DFT results

* Si(111) with each topmost Si atom capped by a single H, cell's unreacted Si-H bonds (4, held in place) around the step Si-H* + Hf(NEtMe)4 → Si-Hf(NEtMe)3* + HNEtMe, A$_{cell}$ = 1.2 nm²: PBEsol Born charges (remark: not checked against measurements; the product may have lower forms; rough, from few k-points) sum of the infrared intensities of their stretching vibrations after the step, for light polarized along the surface normal 49 km/mol